[r2SCAN on HSE06 geometries] rutile (O2Ti), osmium substituting for titanium, charge +1, spin 3/2, about D2h symmetry, nucleus: Ti with 6 O at 1.91 to 2.01 Å, 3.6 Å from the atom with the most spin, mean of 4 alike (remark: not checked against measurements): quadrupole coupling eQVzz/h of ⁴⁷Ti = -17.1 MHz